{"compound": "langasite-type Sr3Fe3Si2SbO14", "system": "spins 120° order", "method": "WC", "computed smallest valence-to-conduction band gap at the same k-point [eV]": 1.259}
{"compound": "trigonal Ba2CaSb2", "space_group": "P-3m1", "system": "on the lattice of Ba2SrSb2", "method": "DFT-r2SCAN", "computed smallest valence-to-conduction band gap at the same k-point [eV]": 0.763}